{"formula": "zinc-blende InAs", "sg": "F-43m, no. 216", "case": "N_As, charge-neutral", "xc": "r2SCAN", "N-In bond length (4 nearest In atoms) [Å]": 2.27}